Simulation summary

[HSE12s+SOC] LaPdGaAl2 (010) (space group #44), 8.7 Å thick: electron work function = 3.94 eV
[DFT-PBEsol] Sc4Ir2Si, (0001) surface slab, approximately 15 Å thick, indexed in the ordered unit cell, with Ti on the outermost Sc sites: electron work function = 3.22 eV
[r2SCAN+rVV10] cobalt(II) pyrovanadate (010) (space group #12), 4.2 Å thick: E_vac − E_CBM = 4.55 eV
[DFT (LDA)] rubidium hexatitanate (space group #12), neutral native O interstitial (O_i), 42-atom supercell, elemental reference states (remark: doubtful: it includes the strain energy of another functional's geometry): defect formation enthalpy ΔH_f = 0.29 eV